## PbSn (F-43m, No. 216)
r2SCAN+rVV10 results
volume: 37.9 Å³/atom

## HfFeAl (Amm2, No. 38)
r2SCAN meta-GGA results
volume: 15.6 Å³/atom

## CrVMoO7 (P-1)
r2SCAN+U results
formation energy: -2.18 eV/atom

## TiV8W3 (P3m1), (20-21) surface
r2SCAN meta-GGA results
surface energy: 3.13 J/m2